Calculated properties

Ag6GaGe [P-6m2]; r2SCAN; net magnetic moment μ: 0.00 μB/atom